Simulation summary

Within transition-state theory on HSE06-D3(BJ)//r2SCAN+rVV10, the etch step (*Ge)2SiF2 + HF(g) → (*Ge)SiF3 + *GeH (HF breaking the Si-Ge back bond; once the site has reacted with 1 F2; Ge in place of three of the site's Si neighbours) on Si(100)-(2×1), with one F on each dimer atom (1.18 nm² cell) (remark: r2SCAN+rVV10 missed its lab check on barriers) is found to have a log10 r (r in s⁻¹ per free site) from the gas phase at 1 Torr, 25 °C of -15.2, a log10 r (r in s⁻¹ per free site) from the gas phase at 1 Torr, 250 °C of -7.7, a log10 r (r in s⁻¹ per free site) from the gas phase at 1 Torr, 600 °C of -3.6, a log10 of the rate constant (s⁻¹) from the adsorbed state at 25 °C of -9.0 and a log10 of the rate constant (s⁻¹) from the adsorbed state at 250 °C of -0.1.
Within transition-state theory on ωB97M-V//r2SCAN+rVV10, the reaction O-HfCl3* + MeNH2 → O-HfCl2(NHMe)* + HCl (co-reactant's ligand exchange; following O-H* + HfCl4 → O-HfCl3* + HCl; the grafted Hf is bonded to one O and one OH of the surface) on α-cristobalite SiO2(101) with 4.9 single silanols per nm² (1.63 nm² cell) (remark: r2SCAN+rVV10 missed its lab check on barriers; a lower path may exist; the products lie above the transition state; the saddle may be that of another motion) is found to have a log10 r (r in s⁻¹ per free site), from the gas phase at 1 Torr and 300 °C of -2.8, a log10 r (r in s⁻¹ per free site), from the gas phase at 1 Torr and 400 °C of -1.9, a log10 of the rate constant in s⁻¹ from the adsorbed state at 100 °C of -11.2, a log10 of the rate constant in s⁻¹ from the adsorbed state at 200 °C of -5.7, a log10 of the rate constant in s⁻¹ from the adsorbed state at 300 °C of -2.1 and a log10 of the rate constant in s⁻¹ from the adsorbed state at 400 °C of 0.4.